Computed values

HISS run on one N atom replacing one O atom in a-InGaZnO4 at a reduced density of 5.24 g/cm³, O site originally coordinated by Ga (1.83 Å), Zn (1.98 Å) and In (2.05 Å) (remark: a learned potential made the glass; not checked against measurements, and a related check on crystals missed; one site in one model) finished: transition level below conduction band (+1/-1) = 1.88 eV, transition level above valence band (+1/-1) = 1.48 eV
B2GP-PLYP-D3(BJ)//ωB97X-D3(BJ) run on splitting of a free SnCl4(NH3) molecule into neutral SnCl3(NH3) and Cl fragments (remark: not checked against measurements) finished: bond dissociation energy at 0 K = 3.34 eV
RPBE run on V adatom on Al/V-terminated D022 Al3V(112), non-reconstructed surface (remark: the same calculation in r2SCAN missed its lab check on pure metals' adatoms; its lowest form is V on Al's site plus Al adatom; uses lower magnetic states in which it wasn't relaxed; this ideal face wouldn't be stable in equilibrium) finished: saddle-point energy relative to the unreconstructed defect (across [11-1]) = 1.67 eV
rev-vdW-DF2 run on reaction Cu(acac)2* → Cu(CH3C(O)CHC(CH2)O)(acac)* + H* on Al-terminated θ-CuAl2(001) precovered with 1.6 acac per nm², 1.83 nm² cell, acac: acetylacetonate (remark: this method missed its lab check on clean surfaces' barriers; the surface itself rearranges; the layer rearranges into a higher form than its reference, and a lower one may exist; it may split as it lands) finished: activation barrier from the adsorbed reactant = 1.08 eV
PBE0-D3(BJ)/SMD//B3LYP-D4 with no outer waters run on aqueous conversion of [Ti(H2PO2)(OH)3(H2O)2] (distorted octahedral, singlet, ligand bound by 1 O) to [Ti(H2PO2)(OH)3] (tetrahedral, singlet, ligand bound by 1 O), balanced by liquid water; ligand, in any protonation state: hypophosphite (remark: not checked against measurements) finished: standard Gibbs energy change at 25 °C = 6.9 kJ/mol
RPBE//r2SCAN+rVV10 run on hydroxylated monoclinic HfO2(-111) with 2.3×10¹⁴ cm⁻² terminal and 2.3×10¹⁴ cm⁻² bridging OH groups, reaction OH* + MeSO3H → O3SMe* + H2O (surface group's replacement), 1.31 nm² surface cell (remark: not checked against measurements; a more strongly bound state lies off this path) finished: adsorption energy before reaction (negative if bound) = 0.01 eV
PBEsol ΔSCF on r2SCAN+rVV10 geometries run on bare (110)-oriented tungsten surface, surface W atom (bonded to 10 W, and to O of the adsorbate; 0.1 Å above the adsorbate-free surface's top heavy atom; one of 2 alike) beside intact adsorbed MeCHO, adsorbate coverage of 0.88 per nm² (remark: its lab check passed, but had no case like this) finished: core-level W 4f7/2 binding energy (from the Fermi level, calibrated to one measured line) = 31.39 eV, core-level W 4f7/2 binding-energy shift (relative to the substrate's own line) = 0.00 eV
ωB97M-V//ωB97X-D3(BJ) run on gaseous LaBr, name: lanthanum monobromide (remark: not checked against measurements; spin-contaminated) finished: anion vertical detachment energy = 0.98 eV